Calculated properties

Within PBEsol on HSE06 geometries, Sr on Hf's site next to Y on Hf's site in HfO2 [Pca21] (charge 0, spin 1/2, about C1 symmetry, nucleus: O with 3 Hf at 2.06 to 2.22 Å and 1 O at 2.33 Å, 2.33 Å from the atom with the most spin) (remark: a lower, rearranged state exists; the electron may be partly the host's own) is found to have an isotropic hyperfine interaction with the oxygen-17 nucleus of -27.0 MHz, an anisotropic part b of the ¹⁷O hyperfine interaction (A∥ = a_iso + 2b) of -41.1 MHz, a ¹⁷O quadrupolar coupling constant C_Q of -3.58 MHz and a Voronoi spin population of the atom of 0.263 electrons.